Q: What does r2SCAN+rVV10 give for a surface W atom (bonded to 10 W, and to Cl and Ti of the adsorbate; 0.1 Å above the adsorbate-free surface's top heavy atom; one of 3 alike) beside the adsorbed product of the step TiCl4 → TiCl3* + Cl* on clean W(110) (coverage 0.88 per nm²) (remark: the product may have lower forms)?
A: The shortest W–W bond length is 2.71 Å, the largest bond length d(W–W) is 3.24 Å, the distance from surface W to the bonded Cl atom of the adsorbate is 2.51 Å and the distance from surface W to the bonded Ti atom of the adsorbate is 2.97 Å.